Computed values

(101)-oriented α-cristobalite SiO$_{2}$ with 4.9 single surface silanol groups per square nanometer, etch step (*O)3SiF + HF(g) + H2O(g) → (*O)2SiF2 + *OH + H2O(g) (HF breaking the Si-O back bond, with H2O as the proton's relay; biaxially strained by -2%), supercell cross-section 1.57 nm² | r2SCAN+rVV10 (remark: this method missed its lab check on barriers; a better way to the gas may need less) | overall E$_{a}$ (max. rise from any state to a later one, incl. desorption): 1.56 eV